crystal & symmetry & method & remark & energy of mixing from Pd and Rh in the Fm-3m structure [meV/atom] \\
\hline
PdRh & P4/mmm & revPBE & doubtful: it includes the strain energy of another functional's geometry & 106.5 \\
PdRh$_{3}$ & Pm$\bar{3}$m, cubic & MACE-MPA-0 (machine-learned potential) & - & 87.93 \\